Computed values

Q: What does PBEsol give for Mn₉InGa₂ (P6̄2m) (ε_biax = -1% in the (0001) plane) (remark: doubtful)?
A: The lattice strain perpendicular to the (0001) planes is 0.695 %.